Simulation summary

CdHgSeTe (space group P3m1, #156) by r2SCAN (remark: doubtful: so small a gap may close between the k-points) -> theoretical E_g 0.02 eV
Pt2Pd3Ge2V3 (space group P3m1, #156) by r2SCAN -> magnetization M 0.72 Bohr magnetons per atom
LiRhIn2 (space group Fm-3m) by PBE -> density 8.114 g/cc, mean nearest-neighbor separation 2.826 Å, lattice parameter a 6.526 Å, avg. NN distance at the Rh site (8 neighbors) 2.826 Å
Pt2Mo-type VNi2, -1% uniaxial strain along [010] by PBEsol -> density of states within about 0.2 eV of the Fermi energy 0.848 states/eV per atom, mean carrier speed at the Fermi energy 3.468 10⁵ m/s, elastic strain energy 0.582 meV per atom, longitudinal stress in uniaxial tension (+) or compression (−) -1.399 GPa
Cr3TaCN3 (space group P3m1), +1.6% uniaxial strain along [0001] by PBEsol -> ⟨ε_⊥⟩ -0.400 %
Hg5Se4Te (space group I-4m2, #119), +1% uniaxial strain along [001] by MACE-MPA-0 (machine-learned potential) -> lowest zone-center optical phonon frequency (negative if imaginary) 20.23 cm⁻¹
CoCuAl3 (space group I4mm, #107) by PBE -> atomic volume 13.3 Å3/atom
SrFe3NiB (space group P6/mmm, #191) by PBE -> magnetization M 1.14 Bohr magnetons per atom
Sn3N4 (space group P63/m, #176), at 20 GPa, started as P63/m by LDA -> theoretical E_g^dir 0.863 eV; vs experiment: Sn3N4 (γ, spinel, Fd-3m) at ambient pressure: band gap = 1.55 eV
GeP, 2D sheet, +0.75% biaxial strain in its plane by LDA -> elastic strain energy 1.094 meV per atom, avg. in-plane σ_2D (tension > 0) 0.743 N/m
WMoSTe3 (space group P3m1, #156) by LDA+SOC (remark: doubtful: the gap is so narrow that the bands may be crossed or inverted) -> theoretical E_g 0.14 eV
Fe2CoNiB2 (space group Pma2, #28) by PBEsol -> magnetization M 0.71 Bohr magnetons per atom
HfSnS2Se2 (space group P3m1, #156), +3% biaxial strain in the (0001) plane by PBE+D3(BJ) -> lowest zone-center optical phonon frequency (negative if imaginary) 24.22 cm⁻¹, average high-frequency dielectric constant 9.647, zero-frequency electronic refractive index (directional average) 3.106
CsScNb2O7 (space group P4/mmm) by r2SCAN -> formation energy per atom -2.87 eV atom⁻¹
CoNi3Si4 (space group Pmc21, #26), +1.6% biaxial strain in the (001) plane by PBE -> maximum distance from Si to its first-shell neighbors 2.654 Å, relative change in the (001) interplanar spacing -1.569 %
GeSe, 2D sheet, +2% uniaxial strain in its plane, at right angles to a shortest lattice vector by PBEsol -> E_vac − E_VBM 4.30 eV